Calculated properties

crystal & system & theory & remark & result \\
\hline
hydroxylated α-cristobalite SiO2(101) (single silanols, 4.9 OH/nm²) & band of the Si-O stretch of O bonded to Hf and Si (mixed with the rock of CH3 bonded to C; one mode per cell) at the reacting site after the step O-HfCl3* + iPrOH → O-HfCl2(OiPr)* + HCl (earlier: HfCl4 binds at O-H and loses Cl as HCl), 1.6 nm² surface cell & rev-vdW-DF2 & the product may have lower forms & bond length averaged over the stretching bonds 1.620 Å \\
amorphous In-Ga-O with In:Ga = 3:1 & In atom (bonded to 5 O at 2.00 to 2.25 Å), melt-quench model no. 5, without defects & LAK on r2SCAN geometries & such values missed their lab check, which had only other elements; a learned potential made the glass & ¹¹⁵In NQCC (C_Q) 317 MHz \\